Computed values

Calculations on CaScB₁₂ [P4/mmm] with r²SCAN yield a Sc quadrupolar coupling constant CQ (absolute value) of 0.243 MHz and a Sc NQR frequency ν_NQR (highest line) of 0.052 MHz.